BiCoTeO₆ (P-31c)
functional: r²SCAN+U
m_e* (DOS): 4.7 mₑ
conduction-band effective DOS at 300 K: 2.5e+20 cm^-3
energy separation between the two lowest conduction bands: 0.23 eV
valence-band hole effective mass: 1.5 mₑ
hole density-of-states effective mass: 2.2 mₑ
N_v at 300 K: 8.4e+19 cm^-3